Calculated properties

Li4CuGa2SbS8 (P-42m), (102) surface
functional: r²SCAN
surface energy γ: 0.59 J/m²

LiCl·H2O (Cmcm)
functional: HSE06
calculated E_gap: 5.62 eV

La2SmInSbAs2 (P4/nmm), (001) surface plane, slab: large
functional: the study of adsorption in BEEF-vdW (on RPBE's structures)
standard deviation of the hydrogen adsorption energy over the BEEF-vdW ensemble: 0.09 eV
BEEF-vdW ensemble standard deviation of the CO adsorption energy: 0.16 eV
BEEF-vdW error estimate for the adsorption energy of H relative to that of CO: 0.14 eV

YNi3B2 (P6/mmm), (11-21) surface plane, no spin
functional: r²SCAN
surface energy γ: 1.72 J/m²